Computed values

(101) surface of α-cristobalite SiO2 with 4.9 Q³ silanols per nm², reaction O-WF3(OH)2* + H2O → O-WF2(OH)3* + HF (co-reactant's ligand exchange; following O-H* + WF6 → O-WF5* + HF and then O-WF5* + H2O → O-WF4(OH)* + HF and then O-WF4(OH)* + H2O → O-WF3(OH)2* + HF; the grafted W is bonded to one O of the surface), 1.63 nm² cell / HSE06-D3(BJ)//r2SCAN+rVV10 / energy of the slab's lowest unoccupied state relative to the vacuum level after reaction and removal of any gas-phase product: -3.75 eV